Simulation summary

Crystal; Space group; Case; Method; Remark; Result
calcium ruthenium silver oxide (Ca₂RuAg₃O₆); C2/m; -; r2SCAN meta-GGA; -; "a-axis lattice constant 5.756 Å; unit cell dimension b 10.02 Å; c-axis length 6.541 Å; mass per unit volume 5.548 g/cc; average nearest-neighbor distance 2.052 Å; lattice angle β of the conventional cell 107.6 deg"
lead tin zinc telluride (PbSn₂ZnTe₄); Pmm2; at p = 0.5 GPa; SCAN; -; calculated band gap 0.0 eV
cadmium tin sulfide (CdSnS); Cmcm; at p = 1 GPa; optB88-vdW; -; DOS within ~0.2 eV of EF 0.247 states/eV per atom
Re-Pd compound Re₃Pd₅; Cmmm; -; PBEsol+DMFT; -; "largest lasting magnetic moment of any d shell in the paramagnetic regime 0.035 μB; largest unscreened (instantaneous) d-shell local moment 0.796 μB; mass enhancement factor 1.025"
Ca6In2O; Fm-3m; -1% biaxial strain in the (110) plane; HSE06 hybrid DFT; -; "DOS within ~0.2 eV of EF 0.879 states/eV per atom; strain energy 1.302 meV/atom; average in-plane stress (tensile positive) -0.739 GPa"
yttrium lithium germanide (Y₃Li₄Ge₄); Immm; -; DFT (PBEsol); without LO-TO splitting; highest-frequency Γ mode without LO–TO splitting 482 1/cm
LaSnO2Br; I4mm; -; revTPSS; -; orientationally averaged effective hole mass (harmonic average) 1.215 m_e
Hg₂Pb₃S₄Se; I-4m2; -; HSE06 hybrid DFT; -; "mass per unit volume 6.328 g/cc; average nearest-neighbor distance 2.706 Å; a-axis lattice constant 4.443 Å; c-axis length 32.70 Å; mean distance between the lead site and the 4 closest atoms 2.875 Å"
As₄In₅P; I-4; at p = 3 GPa; r2SCAN meta-GGA; -; "a-axis lattice constant 9.450 Å; c-axis length 5.977 Å; mass per unit volume 5.630 g/cc; average nearest-neighbor distance 2.565 Å; mean distance between the arsenic site and the 4 closest atoms 2.603 Å"
GePb₄Te₅; R-3m; -; PET-OMat-S (machine-learned potential); -; bulk modulus 38 GPa
lanthanum titanium nickel germanide (LaTiNi₂Ge₂); P-3m1; -; r2SCAN meta-GGA; -; DOS within ~0.2 eV of EF 0.589 states/eV per atom
I₂SeSr₂; P-3m1; -; r2SCAN+D3(BJ); -; effective mass of electrons 0.55 m_e